DFT results

Ba3BiI3 (Pm-3m) by r²SCAN+rVV10 -> effective mass of electrons 0.45 m_0
Rb3Bi2NpSe6 (C2/m) by r²SCAN+rVV10 -> effective mass of electrons 0.67 m_0
Nb2Ir2GaSb (I-42d) by DFT-r2SCAN -> effective mass of electrons 0.31 m_0
AcScMoO6 (P312) by DFT-r2SCAN -> effective mass of electrons 2.70 m_0